Simulation summary

HfTi2N3 (space group #164), neutral missing Hf atom (VHf), calculated in a cell of 48 atoms / DFT (PBEsol) / density of states within about 0.4 eV of the Fermi level 0.363 states/eV per atom
VMnB2 (space group #38) / DFT (PBEsol) / lattice constant a 2.922 Å / lattice constant b 2.986 Å / lattice constant c 7.729 Å / density 6.279 g/cm³ / mean distance to the nearest neighbour 1.975 Å / shortest distance between two atoms 1.772 Å
NbWSe4 (space group P-6m2), V substituting for W, 1 in 4 / DFT (r2SCAN) (remark: doubtful: it includes the strain energy of another functional's geometry) / substitution energy -0.34 eV
willemite-II Si3N4 / PBEsol+D3 / calculated widest gap near the Fermi level 3.834 eV / calculated gap between filled and empty levels 3.834 eV; vs experimental value: Si3N4 (amorphous): band gap 5.0 eV (approximate value)
ordered Mg0.5Zn0.5O (space group #166), substitutional F impurity at the O site (FO), 1 of 14 replaced / DFT (PBEsol) / substitution energy 1.13 eV
Ta2NbN3 (space group #190), substitutional Sb impurity at the Ta site (SbTa) (6-fold site), 1 of 12 replaced / DFT (r2SCAN) / substitution energy 7.09 eV
NbMoSe2S2 (space group P3m1) / SCAN / density of states within about 0.4 eV of the Fermi level 0.370 states/eV per atom
GeSb2Se4 (space group #166), neutral missing Se atom (VSe) (next to 3 Ge and 3 Se), 28-atom cell, chemical potentials of the pure elements / DFT (PBEsol) / formation energy 0.58 eV